First-principles data

## amorphous InGaZnO4, O atom (bonded to 1 In, 1 Ga and 2 Zn; 3.16 Å from the defect) at an O vacancy holding one H (charge -1; as H on metal; the missing O was bonded to 1 In and 2 Zn; nearest metals Zn at 1.9 Å, In at 2.2 Å, Zn at 2.4 Å, Ga at 3.0 Å and Zn at 3.5 Å)
DFT (r2SCAN) results
remark: not checked against measurements; a learned potential made the glass; metals trap two of the electrons, and in HSE06 such forms are almost never as stable as charge +1; without the cell's charged background, about 0.2 eV higher per unit of positive charge; with the core hole its sign may differ
initial-state O 1s binding energy relative to the average for oxygen in the defect-free film: 0.66 eV
O 1s binding energy shift without final-state effects, relative to the same atom in the absence of the defect: 0.12 eV

## amorphous Ga-Zn mixed oxide with a molar Ga-to-Zn ratio of 1:1, O atom (bonded to 1 Ga and 3 Zn; 3.24 Å from the defect) at an O vacancy holding one H (charge +1; as H on metal; the missing O was bonded to 2 Ga and 2 Zn; nearest metals Zn at 1.8 Å, Zn at 2.0 Å, Ga at 2.5 Å, Zn at 3.0 Å and Ga at 3.0 Å)
DFT (r2SCAN) results
remark: not checked against measurements; a learned potential made the glass; without the cell's charged background, about 0.2 eV higher per unit of positive charge; with the core hole its sign may differ
initial-state O 1s binding energy relative to the average for oxygen in the defect-free film: 0.26 eV
O 1s binding energy shift without final-state effects, relative to the same atom in the absence of the defect: -0.01 eV

## amorphous InGaZnO_x (In/Ga/Zn molar ratio 1/1/2), O atom (bonded to 2 In and 2 Zn; 2.97 Å from the defect) at interstitial H (charge -1; as H on metal; nearest metals Zn at 1.7 Å, Ga at 1.7 Å, Zn at 2.9 Å, Zn at 3.0 Å and In at 3.3 Å)
DFT (r2SCAN) results
remark: not checked against measurements; a learned potential made the glass; usually not the lowest form at this charge; includes a lasting rearrangement of the glass; without the cell's charged background, about 0.2 eV higher per unit of positive charge; with the core hole its sign may differ
initial-state O 1s binding energy relative to the average for oxygen in the defect-free film: 0.12 eV
O 1s binding energy shift without final-state effects, relative to the same atom in the absence of the defect: -0.07 eV

## amorphous InGaZnO_x (In/Ga/Zn molar ratio 5/1/6), O atom (bonded to 4 In; 2.53 Å from the defect) at interstitial H (charge -1; as H on metal; nearest metals In at 1.9 Å, In at 2.0 Å, In at 2.2 Å, Zn at 2.9 Å and In at 3.5 Å)
DFT (r2SCAN) results
remark: not checked against measurements; a learned potential made the glass; usually not the lowest form at this charge; includes a lasting rearrangement of the glass; without the cell's charged background, about 0.2 eV higher per unit of positive charge; with the core hole its sign may differ
initial-state O 1s binding energy relative to the average for oxygen in the defect-free film: 0.03 eV
O 1s binding energy shift without final-state effects, relative to the same atom in the absence of the defect: 0.02 eV

## amorphous Ga-Zn mixed oxide with a molar Ga-to-Zn ratio of 1:2, O atom (neighbours Ga at 1.81 Å (which has 4 O), Zn at 1.92 Å (4 O), Zn at 1.94 Å (4 O)), non-defective cell, melt-quench realization 1
DFT (r2SCAN) results
remark: not checked against measurements; a learned potential made the glass
initial-state O 1s binding energy relative to the average for oxygen in the defect-free film: -0.76 eV

## amorphous In-Zn mixed oxide with a molar In-to-Zn ratio of 1:3, O atom (bonded to 4 Zn; to 1 In and 3 Zn without the defect; 3.00 Å from the defect) at an O vacancy (charge 0; the missing O was bonded to 1 In and 3 Zn; nearest metals In at 1.7 Å, Zn at 1.8 Å, Zn at 1.9 Å, Zn at 2.3 Å and Zn at 3.4 Å)
DFT (r2SCAN) results
remark: not checked against measurements; a learned potential made the glass; with the core hole its sign may differ
initial-state O 1s binding energy relative to the average for oxygen in the defect-free film: -0.52 eV
O 1s binding energy shift without final-state effects, relative to the same atom in the absence of the defect: -0.10 eV

## amorphous InGaZnO_x (In/Ga/Zn molar ratio 3/1/2), O atom (bonded to 3 In; 3.99 Å from the defect) at an O vacancy (charge 0; the missing O was bonded to 2 In, 1 Ga and 1 Zn; nearest metals Ga at 1.5 Å, In at 1.9 Å, Zn at 2.0 Å, In at 2.6 Å and Ga at 3.0 Å)
DFT (r2SCAN) results
remark: not checked against measurements; a learned potential made the glass; with the core hole its sign may differ
initial-state O 1s binding energy relative to the average for oxygen in the defect-free film: -0.71 eV
O 1s binding energy shift without final-state effects, relative to the same atom in the absence of the defect: -0.08 eV

## amorphous InGaZnO_x (In/Ga/Zn molar ratio 2/1/3), O atom (bonded to 1 In and 3 Zn; 3.51 Å from the defect) at an O vacancy (charge +2; the missing O was bonded to 2 In, 1 Ga and 1 Zn; nearest metals In at 2.2 Å, Ga at 2.3 Å, In at 2.3 Å, Zn at 2.9 Å and Zn at 3.4 Å)
DFT (r2SCAN) results
remark: not checked against measurements; a learned potential made the glass; includes a lasting rearrangement of the glass; without the cell's charged background, about 0.2 eV higher per unit of positive charge; with the core hole its sign may differ
initial-state O 1s binding energy relative to the average for oxygen in the defect-free film: 0.51 eV
O 1s binding energy shift without final-state effects, relative to the same atom in the absence of the defect: 0.02 eV